Simulation summary

crystal & space group & theory & enthalpy of formation [eV per atom] \\
\hline
Ta & P-421m & DFT-r2SCAN & 0.0 \\
Fr3GeS3 & C2/m & r2SCAN+rVV10 & -1.2 \\